When Au on Ga's site in wurtzite GaN [P63mc] (net spin 2 μB at charge 0 and 1 μB at charge -1) is calculated with HISS (remark: such values missed their lab check), the relaxation energy (charge 0, from the geometry of charge -1) is 0.48 eV, the Huang Rhys factor (charge 0, from the geometry of charge -1) is 18, the effective phonon energy (charge 0, along the 0/-1 configuration coordinate) is 20 meV, the relaxation energy (charge -1, from the geometry of charge 0) is 0.49 eV, the Huang Rhys factor (charge -1, from the geometry of charge 0) is 18 and the effective phonon energy (charge -1, along the 0/-1 configuration coordinate) is 21 meV.
We ran DD-r²SCAN on a technetium substitutional on hafnium in monoclinic HfO2 (net spin moment: 2 μB for charge +1, 3 μB for charge 0) (remark: such values missed their lab check) and found that its relaxation energy (charge +1, from the geometry of charge 0) is 1.36 eV, its Huang Rhys factor (charge +1, from the geometry of charge 0) is 34, its effective phonon energy (charge +1, along the +1/0 configuration coordinate) is 36 meV, its relaxation energy (charge 0, from the geometry of charge +1) is 1.61 eV, its Huang Rhys factor (charge 0, from the geometry of charge +1) is 52 and its effective phonon energy (charge 0, along the +1/0 configuration coordinate) is 27 meV.
When a bismuth substitutional on silicon in β-Si3N4 [P63/m, #176] (net spin moment: 0 μB for charge -1, 1 μB for charge -2) is calculated with HISS (remark: it has rearranged away from the named sites; such values missed their lab check), the relaxation energy (charge -1, from the geometry of charge -2) is 1.12 eV, the Huang Rhys factor (charge -1, from the geometry of charge -2) is 31, the effective phonon energy (charge -1, along the -1/-2 configuration coordinate) is 31 meV, the relaxation energy (charge -2, from the geometry of charge -1) is 1.08 eV, the Huang Rhys factor (charge -2, from the geometry of charge -1) is 35 and the effective phonon energy (charge -2, along the -1/-2 configuration coordinate) is 26 meV.
We ran r2SCAN on a tellurium substitutional on oxygen in β-Ga2O3 [C2/m, #12] (O site in a shell of 3 Ga, mean radius 1.91 Å, charge states +6 and +5 with net moments of 0 μB and 1 μB respectively, the +6 state being metastable) (remark: it has rearranged away from the named sites; the same atoms are lower as another defect; one charge is never the lowest (negative U); an unsure charge correction; such values missed their lab check) and found that its relaxation energy (charge +6, from the geometry of charge +5) is 1.62 eV, its Huang Rhys factor (charge +6, from the geometry of charge +5) is 36, its effective phonon energy (charge +6, along the +6/+5 configuration coordinate) is 40 meV, its relaxation energy (charge +5, from the geometry of charge +6) is 1.52 eV, its Huang Rhys factor (charge +5, from the geometry of charge +6) is 45 and its effective phonon energy (charge +5, along the +6/+5 configuration coordinate) is 30 meV.
When a silicon vacancy neighboring a silicon vacancy in diamond cubic Si (net spin moment: 0 μB for charge 0, 1 μB for charge -1) is calculated with HSE06 (remark: may be a broken-symmetry spin state; the spin is unsure; such values missed their lab check), the relaxation energy (charge 0, from the geometry of charge -1) is 0.24 eV, the Huang Rhys factor (charge 0, from the geometry of charge -1) is 17, the effective phonon energy (charge 0, along the 0/-1 configuration coordinate) is 14 meV, the relaxation energy (charge -1, from the geometry of charge 0) is 0.18 eV, the Huang Rhys factor (charge -1, from the geometry of charge 0) is 14 and the effective phonon energy (charge -1, along the 0/-1 configuration coordinate) is 13 meV.
We ran DD-r²SCAN on a mercury substitutional on gallium in Ga1 In1 O4 Zn1 [P2/m, #10] (cation-ordered structure, total magnetic moment 1 μB for q = 0 and 0 μB for q = -1) (remark: such values missed their lab check) and found that its relaxation energy (charge 0, from the geometry of charge -1) is 0.81 eV, its Huang Rhys factor (charge 0, from the geometry of charge -1) is 21, its effective phonon energy (charge 0, along the 0/-1 configuration coordinate) is 32 meV, its relaxation energy (charge -1, from the geometry of charge 0) is 0.88 eV, its Huang Rhys factor (charge -1, from the geometry of charge 0) is 24 and its effective phonon energy (charge -1, along the 0/-1 configuration coordinate) is 31 meV.
We ran HSE06 on an oxygen-site vacancy in bixbyite In2O3 [Ia-3, #206] (net spin moment: 0 μB for charge +2, 1 μB for charge +1) (remark: such values missed their lab check) and found that its relaxation energy (charge +2, from the geometry of charge +1) is 0.51 eV, its Huang Rhys factor (charge +2, from the geometry of charge +1) is 15, its effective phonon energy (charge +2, along the +2/+1 configuration coordinate) is 24 meV and its effective phonon energy (charge +1, along the +2/+1 configuration coordinate) is 15 meV.
We ran HISS on a palladium substitutional on silicon in 4H-SiC [P63mc, #186] (Si(h) site, total magnetization 1 μ_B (q = +1) and 2 μ_B (q = 0)) (remark: such values missed their lab check) and found that its relaxation energy (charge +1, from the geometry of charge 0) is 0.31 eV, its Huang Rhys factor (charge +1, from the geometry of charge 0) is 4.9, its effective phonon energy (charge +1, along the +1/0 configuration coordinate) is 53 meV, its relaxation energy (charge 0, from the geometry of charge +1) is 0.33 eV, its Huang Rhys factor (charge 0, from the geometry of charge +1) is 5.1 and its effective phonon energy (charge 0, along the +1/0 configuration coordinate) is 56 meV.